Simulation summary

Crystal & Symmetry & Functional & Remark & ΔE_f [eV/atom] \\
\hline
Ru3HgC & #221 & PET-OMat-S (machine-learned potential) & - & 0.39 \\
AuCu3-type ScIn3 & - & LDA & doubtful: it includes the strain energy of another functional's geometry & -0.37 \\